Task: estimate the HSE06 + spin-orbit coupling result for free holes in β-magnesium pyrophosphate in C2/m, #12.
Answer: Seebeck coefficient at 900 K (doping 1e+18 per cm³) 799 μV/K, Seebeck coefficient at 900 K (doping 1e+19 per cm³) 601 μV/K, Seebeck coefficient at 900 K (doping 1e+20 per cm³) 404 μV/K and Seebeck coefficient at 900 K (doping 1e+21 per cm³) 215 μV/K

Task: estimate the r2SCAN + spin-orbit coupling result for negative charge carriers (e⁻) in tetragonal Sr4Bi2O in I4mm, #107 (remark: The undoped crystal's own electrons and holes change the coefficient by 10 μV/K or more up to 10¹⁸ per cm³ at 900 K, and the second set's often at heavier doping and lower temperature too. Those values hang on the gap, and on giving electrons and holes the same relaxation time. r2SCAN usually makes a gap too narrow. HSE06 gives these bands a gap of 0.88 eV).
Answer: Seebeck coefficient at 900 K (doping 1e+18 per cm³) -436 μV/K, Seebeck coefficient at 900 K (doping 1e+19 per cm³) -316 μV/K and Seebeck coefficient at 900 K (doping 1e+20 per cm³) -157 μV/K

Q: What does r2SCAN + spin-orbit coupling give for free holes in triclinic LiH2C5O4 in P-1, #2 (remark: The holes are so heavy that they may hop rather than move in bands, which the calculation assumes)?
A: The Seebeck coefficient at 900 K (doping 1e+18 per cm³) is 790 μV/K, the Seebeck coefficient at 900 K (doping 1e+19 per cm³) is 592 μV/K, the Seebeck coefficient at 900 K (doping 1e+20 per cm³) is 393 μV/K and the Seebeck coefficient at 900 K (doping 1e+21 per cm³) is 192 μV/K.

Q: What does HSE06 + spin-orbit coupling give for free holes in monoclinic AuNb(PO4)2 in C2/m, #12 (remark: The holes are so heavy that they may hop rather than move in bands, which the calculation assumes)?
A: The Seebeck coefficient at 900 K (doping 1e+18 per cm³) is 794 μV/K, the Seebeck coefficient at 900 K (doping 1e+19 per cm³) is 596 μV/K, the Seebeck coefficient at 900 K (doping 1e+20 per cm³) is 397 μV/K and the Seebeck coefficient at 900 K (doping 1e+21 per cm³) is 193 μV/K.

Q: What does HSE06 hybrid DFT give for electrons in SmIrSi3 in I4mm?
A: The Seebeck coefficient at 900 K (doping 1e+18 per cm³) is 7 μV/K, the Seebeck coefficient at 900 K (doping 1e+19 per cm³) is 7 μV/K, the Seebeck coefficient at 900 K (doping 1e+20 per cm³) is 7 μV/K and the Seebeck coefficient at 900 K (doping 1e+21 per cm³) is 6 μV/K.

Q: What does r2SCAN + spin-orbit coupling give for free holes in rhombohedral Li5NCl2 in R-3m, #166?
A: The Seebeck coefficient at 900 K (doping 1e+18 per cm³) is 730 μV/K, the Seebeck coefficient at 900 K (doping 1e+19 per cm³) is 532 μV/K, the Seebeck coefficient at 900 K (doping 1e+20 per cm³) is 334 μV/K and the Seebeck coefficient at 900 K (doping 1e+21 per cm³) is 139 μV/K.

Q: What does HSE06 + spin-orbit coupling give for free holes in rhombohedral Ca3La4O9 in R3, #146?
A: The Seebeck coefficient at 900 K (doping 1e+18 per cm³) is 802 μV/K, the Seebeck coefficient at 900 K (doping 1e+19 per cm³) is 604 μV/K, the Seebeck coefficient at 900 K (doping 1e+20 per cm³) is 406 μV/K and the Seebeck coefficient at 900 K (doping 1e+21 per cm³) is 208 μV/K.

Task: estimate the r2SCAN + spin-orbit coupling result for free holes in trigonal Na2ThF6 in P321, #150 (remark: The holes are so heavy that they may hop rather than move in bands, which the calculation assumes).
Answer: Seebeck coefficient at 900 K (doping 1e+18 per cm³) 859 μV/K, Seebeck coefficient at 900 K (doping 1e+19 per cm³) 661 μV/K, Seebeck coefficient at 900 K (doping 1e+20 per cm³) 463 μV/K and Seebeck coefficient at 900 K (doping 1e+21 per cm³) 264 μV/K

Q: What does HSE06 + spin-orbit coupling give for free holes in orthorhombic silica in Cmc2_1, #36 (remark: The holes are so heavy that they may hop rather than move in bands, which the calculation assumes)?
A: The Seebeck coefficient at 900 K (doping 1e+18 per cm³) is 806 μV/K, the Seebeck coefficient at 900 K (doping 1e+19 per cm³) is 608 μV/K, the Seebeck coefficient at 900 K (doping 1e+20 per cm³) is 409 μV/K and the Seebeck coefficient at 900 K (doping 1e+21 per cm³) is 213 μV/K.

Task: estimate the r2SCAN + spin-orbit coupling result for free holes in orthorhombic AgHfF5 in Immm, #71.
Answer: Seebeck coefficient at 900 K (doping 1e+18 per cm³) 826 μV/K, Seebeck coefficient at 900 K (doping 1e+19 per cm³) 628 μV/K, Seebeck coefficient at 900 K (doping 1e+20 per cm³) 429 μV/K and Seebeck coefficient at 900 K (doping 1e+21 per cm³) 227 μV/K

Q: What does r2SCAN + spin-orbit coupling give for negative charge carriers (e⁻) in rhombohedral BaTa2O3(PO4)2 in R-3m, #166?
A: The Seebeck coefficient at 900 K (doping 1e+18 per cm³) is -717 μV/K, the Seebeck coefficient at 900 K (doping 1e+19 per cm³) is -520 μV/K, the Seebeck coefficient at 900 K (doping 1e+20 per cm³) is -329 μV/K and the Seebeck coefficient at 900 K (doping 1e+21 per cm³) is -177 μV/K.

Q: What does r2SCAN + spin-orbit coupling give for negative charge carriers (e⁻) in orthorhombic lutetium scandate in Pnma, #62?
A: The Seebeck coefficient at 900 K (doping 1e+18 per cm³) is -871 μV/K, the Seebeck coefficient at 900 K (doping 1e+19 per cm³) is -673 μV/K, the Seebeck coefficient at 900 K (doping 1e+20 per cm³) is -475 μV/K and the Seebeck coefficient at 900 K (doping 1e+21 per cm³) is -278 μV/K.